First-principles data

HfPtS3Te in P3m1 (+3% uniaxial strain along [0001]) was studied in HSE12s, where its calculated E<sub>g</sub>^dir equals 1.635 eV and its median optical excitation energy equals 3.702 eV. Within HSEsol+SOC, orthorhombic red lead in #55 (uniaxial strain ∥ [100]: -0.5%) is found to have a calculated E<sub>g</sub>^dir of 2.555 eV and a hole effective mass (harmonic mean over directions) of 0.629 m₀. orthorhombic Co<sub>2</sub>WNb<sub>3</sub>Ge<sub>3</sub> in #38 was studied in HSE, where its calculated VBM–CBM gap equals 0.00 eV. Within LDA+SOC, β-zirconium in #229 is found to have a D(E) averaged from about 0.2 eV below to about 0.2 eV above E<sub>F</sub> of 1.812 states/eV per atom and an average Fermi velocity of 4.058 10⁵ m/s. rhombohedral CsLaSeTe in #160 was studied in r²SCAN, where its bulk elastic modulus equals 30 GPa. Within GGA-PBEsol, orthorhombic InZn<sub>2</sub>LaMg in #22 (ordered I-4m2 structure) is found to have a D(E) averaged from about 0.4 eV below to about 0.4 eV above E<sub>F</sub> of 0.589 states/eV per atom. rhombohedral Li<sub>4</sub>BaSb<sub>2</sub> in #166 ([0001]–[11-20] shear strain: +4.5%) was studied in r²SCAN+D3(BJ), where its calculated VBM–CBM gap equals 0.75 eV. Within HSE, tetragonal Rb<sub>2</sub>GeBr<sub>2</sub>I<sub>2</sub> in #139 is found to have a c<sub>13</sub> of 5.84 GPa, a c<sub>33</sub> of 24.46 GPa, a c<sub>44</sub> of 3.63 GPa, a Poisson's ratio (Voigt–Reuss–Hill average) of 0.293, a longitudinal wave speed c<sub>L</sub> in a polycrystal of 2.506 km s⁻¹ and a speed of sound (shear waves, polycrystal) of 1.355 km s⁻¹. orthorhombic AgCNSe in #58 (under biaxial strain of +2.4% in the (010) plane) was studied in HSE12, where its calculated E<sub>g</sub>^dir equals 3.436 eV. Within PET-OMat-S (machine-learned potential), Nb3WAl2C2 in P3m1 is found to have a c<sub>44</sub> of 122.8 GPa, a Poisson's ratio (Voigt–Reuss–Hill average) of 0.256, a longitudinal wave speed c<sub>L</sub> in a polycrystal of 6.286 km s⁻¹, a speed of sound (shear waves, polycrystal) of 3.598 km s⁻¹ and a θ<sub>D</sub> from elastic constants of 488.3 K. Within r²SCAN, monoclinic AgNaBeSiSe<sub>4</sub> in #5 is found to have a volume per atom of 22.9 Å³/atom. tetragonal MgFe<sub>2</sub>MnN in #123 (under biaxial strain of +1% in the (001) plane) was studied in sX-LDA, where its net magnetic moment μ equals 2.08 μB per atom. Within r²SCAN+SOC, tetragonal NbCs<sub>2</sub>Cl<sub>4</sub>I<sub>2</sub> in #139 is found to have an E<sub>form</sub> of -1.72 eV per atom. Mg2Y2MnS6 in C2/m was studied in TASK, where its net magnetic moment μ equals 0.45 μB per atom. tetragonal GaCuMg<sub>4</sub> in #97 (under biaxial strain of +1.6% in the (110) plane) was studied in r²SCAN-L, where its D(E) averaged from about 0.2 eV below to about 0.2 eV above E<sub>F</sub> equals 0.355 states/eV per atom. Within r²SCAN, rhombohedral WLiNa<sub>2</sub>O<sub>3</sub>F<sub>3</sub> in #146 is found to have a CBM effective mass of 3.43 m₀. CsCaSbCl6 in P312 (+1% biaxial strain in the (0001) plane, other dimensions held) was studied in LDA (remark: doubtful: it relaxed to a cell whose proportions differ from the given one's by over 8%), where its strain energy equals 1.130 meV atom⁻¹ and its mean in-plane normal stress in the tension-positive convention equals 0.560 GPa. Within rigid-ion Morse (force field), rhombohedral TiAl<sub>2</sub>MnO<sub>6</sub> in #146 (under biaxial strain of +1% in the (0001) plane) (remark: not the ground state) is found to have a volume per atom of 9.8 Å³/atom. Within HSE, orthorhombic Y<sub>5</sub>AsSe<sub>4</sub> in #71 is found to have a volume per atom of 23.8 Å³/atom. rhombohedral Cd5SSeTe3 in R3m, No. 160 (R3m order with 29% unlike pairs) was studied in GGA-PBEsol, where its energy per atom referenced to the R3m-ordered phase with 14% unlike pairs equals 1.067 meV atom⁻¹. C2H3N in P21/c (at 1.5 GPa) was studied in r²SCAN+D3(BJ), where its maximum first-shell C–neighbour separation r<sub>max</sub> equals 1.154 Å and its relative change in volume ΔV/V<sub>0</sub> equals -9.358 %. hexagonal Pb<sub>2</sub>Rh<sub>3</sub>Ba in #191 (same cell size and shape as BaRh<sub>3</sub>Sn<sub>2</sub>) was studied in AM05, where its D(E) averaged from about 0.2 eV below to about 0.2 eV above E<sub>F</sub> equals 0.356 states/eV per atom. Within GGA-PBEsol, rhombohedral NbY<sub>6</sub>Se<sub>12</sub> in #148 is found to have a volume per atom of 25.7 Å³/atom. monoclinic SnGe<sub>5</sub>Se<sub>3</sub>TeS<sub>2</sub> in #8 was studied in GGA-PBEsol, where its volume per atom equals 22.5 Å³/atom. Within HSE, tetragonal AlTa<sub>2</sub>V<sub>3</sub> in #123 (same cell size and shape as V<sub>3</sub>W<sub>2</sub>Al) is found to have a c<sub>33</sub> of 332.4 GPa, a c<sub>44</sub> of 38.26 GPa, a Poisson's ratio (Voigt–Reuss–Hill average) of 0.392, a longitudinal wave speed c<sub>L</sub> in a polycrystal of 5.321 km s⁻¹, a speed of sound (shear waves, polycrystal) of 2.244 km s⁻¹ and a θ<sub>D</sub> from elastic constants of 311.5 K. orthorhombic VTaGe in #74 (uniaxial strain ∥ [100]: -2.4%) was studied in GGA-PBEsol, where its volume per atom equals 14.6 Å³/atom. MgCd2SnO4 in Imm2 (at 5 GPa) was studied in GGA-PBEsol, where its volume per atom equals 13.8 Å³/atom. C8H2F4Se4 in C2/m (at 4.5 GPa) was studied in HSEsol, where its calculated VBM–CBM gap equals 2.12 eV. hexagonal GaSn<sub>2</sub>Ti<sub>3</sub>Zr<sub>3</sub> in #189 was studied in r²SCAN, where its volume per atom equals 20.1 Å³/atom. TiV4Mo in F-43m was studied in HSE (remark: doubtful: the average over energy may be far from the value at the Fermi level itself, and can even change the other way), where its D(E) averaged from about 0.2 eV below to about 0.2 eV above E<sub>F</sub> equals 1.365 states/eV per atom. Ba2BiH in P4/nmm was studied in vdW-DF3-opt2, where its volume per atom equals 32.2 Å³/atom. D019 PtCo<sub>3</sub> (all spins aligned parallel) was studied in GGA-PBEsol, where its D(E) averaged from about 0.2 eV below to about 0.2 eV above E<sub>F</sub> equals 0.708 states/eV per atom, its spin polarisation near the Fermi level equals -51.36 % and its maximum site-projected spin moment equals 1.743 μ_B.